First-principles data

compound, system, functional, remark, ground-state intrinsic atomic orbital charge q_IAO of Hf [e]
a-HfO2 on monolayer MoS2, Hf atom (bonded to 7 O at 2.06 to 2.27 Å; 3.0 Å from the defect's centre; 2.9 Å into the amorphous HfO2 from the interface) at interstitial H (charge +1; 5.4 Å into the amorphous HfO2 from the interface) in a stack, HSE06 on HSE06+D3(BJ) geometries, one small model of the interface, 1.52